Formula, Space group, Functional, Volume [Å³ per atom]
H3 Li1 Mn2 O6, Cm, r²SCAN+rVV10, 8.1
Cd1 Si1 Y1, I4/mmm, DFT-r2SCAN, 21.8
C2 N2 Nb1 Zr3, R-3m, DFT-r2SCAN, 12.1
I3 Li1, P42/mcm, r²SCAN+D4, 47.0